Formula & System & Functional & Remark & Result \\
\hline
amorphous Al2O3 & S on Al's site, mean over sites & HSE06 hybrid DFT & this method missed its lab check; a learned potential made the glass; often inside a band & vertical charge transition level above the VBM, charge +2 to +3 -1.05 eV; vertical CTL (+2 → +3) depth from the CBM 6.52 eV \\
amorphous 50.6ZnO–23.5In$_2$O$_3$–25.9SnO$_2$ (mol%) & - & r2SCAN+rVV10 & a learned potential made the glass; this method failed its lab check; its conductivities tend to be low & k$_{AF}$ (T = 300 K) 0.806 W m⁻¹ K⁻¹; thermal diffusivity coefficient at 300 K 0.309 mm²/s \\